First-principles data

[LAK ΔSCF on r2SCAN geometries] amorphous indium gallium oxide with an atomic In:Ga ratio of 2:1, In atom (with a share of the trapped electrons; neighbours O at 2.05, 2.25 and 2.35 Å; H at 2.23 Å; nearest metal In at 2.91 Å; 1.71 Å from the defect) at an O vacancy with one H 2.6 Å away (charge -1; as H on metal; the missing O was bonded to 3 In and 1 Ga; the metals nearest to the vacant site are In at 1.7 Å, Ga at 2.2 Å, In at 2.2 Å, Ga at 2.5 Å and Ga at 3.5 Å) (remark: not checked against measurements; a learned potential made the glass; metals trap two of the electrons, and in HSE06 such forms are almost never as stable as charge +1; without the cell's charged background, about 0.2 eV higher per unit of positive charge): In 3d chemical shift in binding energy, referenced to the average of all In sites in the defect-free film = -0.13 eV
[r2SCAN ΔSCF] indium monophosphide, Cd on the In site, charge -1, atom: In with 4 P at 2.53 to 2.57 Å, 4.2 Å from the defect (remark: such values missed their lab check, which had only other elements; one k-point can split like atoms by about 0.3 eV): In 3d core-electron binding energy shift (ΔCEBE) relative to the pristine lattice = -0.29 eV, In 3d initial-state CLS vs. defect-free bulk = -0.29 eV, final-state contribution to the In 3d core-level shift relative to the perfect crystal = 0.00 eV
[HSE06 ΔSCF on r2SCAN geometries] amorphous In-Ga-Zn oxide (In:Ga:Zn = 2:3:1), metal with a share of the trapped electrons at an O vacancy holding one H (charge -1; with two electrons trapped on metals) (remark: not checked against measurements; a learned potential made the glass; without the cell's charged background, about 0.2 eV higher per unit of positive charge; some sites may ionize in a larger cell; some sites aren't minima in HSE06; some sites include a lasting rearrangement of the glass; most sites are probably less stable than at charge +1): avg. ΔBE(In 3d) (6 sites bonded to 3 O, vs. mean In BE of the defect-free film) = -0.64 eV, avg. ΔBE(In 3d) (14 sites bonded to 4 O, vs. mean In BE of the defect-free film) = -0.41 eV, avg. ΔBE(In 3d) (3 sites bonded to 5 O, vs. mean In BE of the defect-free film) = -0.49 eV
[HSE06 ΔSCF on r2SCAN geometries] amorphous In-Ga-Zn-O (In:Ga:Zn = 1:4:1), In atom (neighbours O at 2.07, 2.09, 2.15, 2.25, 2.30, 2.35 and 2.50 Å; nearest metal Ga at 3.00 Å), melt-quench model no. 5, without defects (remark: not checked against measurements; a learned potential made the glass): In 3d chemical shift in binding energy, referenced to the average of all In sites in the defect-free film = -0.52 eV
[LAK ΔSCF on r2SCAN geometries] amorphous indium gallium oxide with an atomic In:Ga ratio of 1:1, In atom (with a share of the trapped electrons; neighbours O at 2.07, 2.09, 2.18 and 2.40 Å; nearest metal In at 2.66 Å; 2.68 Å from the defect) at interstitial H (charge -1; as a hydroxyl; nearest metals Ga at 2.3 Å, Ga at 2.6 Å, In at 2.6 Å, Ga at 2.6 Å and In at 2.7 Å) (remark: not checked against measurements; a learned potential made the glass; metals trap two of the electrons, and in HSE06 such forms are almost never as stable as charge +1; includes a lasting rearrangement of the glass; without the cell's charged background, about 0.2 eV higher per unit of positive charge): In 3d chemical shift in binding energy, referenced to the average of all In sites in the defect-free film = -0.53 eV
[LAK ΔSCF on r2SCAN geometries] amorphous In-Ga-Zn-O (In:Ga:Zn = 3:2:1), In atom (neighbours O at 2.07, 2.17, 2.18 and 2.28 Å; H at 1.75 Å; nearest metal Ga at 3.22 Å; 1.75 Å from the defect) at interstitial H (charge -1; as H on metal; nearest metals In at 1.8 Å, Ga at 2.5 Å, Zn at 2.7 Å, In at 3.0 Å and Ga at 3.1 Å) (remark: not checked against measurements; a learned potential made the glass; usually not the lowest form at this charge; without the cell's charged background, about 0.2 eV higher per unit of positive charge): In 3d chemical shift in binding energy, referenced to the average of all In sites in the defect-free film = -0.25 eV
[r2SCAN ΔSCF] amorphous In-Ga-Zn-O (In:Ga:Zn = 4:2:3), In atom (neighbours O at 2.06, 2.10, 2.11, 2.11 and 2.28 Å; nearest metal Zn at 2.99 Å; 2.26 Å from the defect) at an O vacancy (charge +2; the missing O was bonded to 4 In; nearest metals In at 2.3 Å, In at 2.5 Å, In at 2.6 Å, Zn at 3.2 Å and In at 3.4 Å) (remark: not checked against measurements; a learned potential made the glass; without the cell's charged background, about 0.2 eV higher per unit of positive charge): In 3d chemical shift in binding energy, referenced to the average of all In sites in the defect-free film = -0.07 eV
[r2SCAN ΔSCF on HSE06 geometries] HfO2 on InGa3Zn2O8 (both amorphous), In atom (bonded to 6 O at 2.05 to 2.35 Å; 3.6 Å from the defect's centre; 2.4 Å into the amorphous InGa3Zn2O8 from the interface) at an O vacancy with added 2 H (charge +4; 1.0 Å into the amorphous HfO2 from the interface) in a stack (remark: atoms' shifts narrowly missed their lab check; one small model of the interface; includes a wider rearrangement of the stack; the passivant doesn't stay bonded at the defect): In 3d CLS vs. mean BE inside defect-free a-InGa3Zn2O8 = 0.54 eV